First-principles data

The band of the Ru-N stretch of NH2 bonded to N and Ru (mixed with the skeletal bend at NH bonded to N and Ru; one mode per cell) at the reacting site after the step O-Ru(EtCp)* + N2H4 → O-Ru(NHNH2)* + EtCpH (earlier: Ru(EtCp)(dmpd) binds at O-H and loses dmpd as Hdmpd; dmpd = 2,4-dimethylpentadienyl) on (101) surface of α-cristobalite SiO2 with 4.9 Q³ silanols/nm² (1.6 nm² cell) was studied in GGA-PBEsol (remark: such values missed their lab check in r2SCAN+rVV10; the product may have lower forms; less sure, as it couples to atoms that were held), where its ω_harm equals 459 1/cm.
Within rev-vdW-DF2, the band of the symmetric B-H stretch of BH2 bonded to B (one mode per cell) at the reacting site after the step Si-H* + B2H6 → Si-B2H5* + H2 on (2×1)-reconstructed Si(100) surface with each dimer atom capped by a single H (1.2 nm² cell) (remark: the product may have lower forms) is found to have an ω_harm of 2522 1/cm.